Calculated properties

Hf4ZrS10 (C2/m)
functional: rev-vdW-DF2
calculated largest gap near EF: 0.845 eV
calculated E_LUMO − E_HOMO: 0.845 eV

2H-tantalum disulphide (P63/mmc, no. 194), Bi on the Ta site (Bi_Ta), 5.56% Bi substitution
functional: HSE06+D3(BJ)
remark: doubtful: the cells may differ in a second way, such as a distortion that only some of them made, so their differences needn't come from the stated change
density of states N(E) averaged over approximately EF ± 0.4 eV: 0.345 states/eV per atom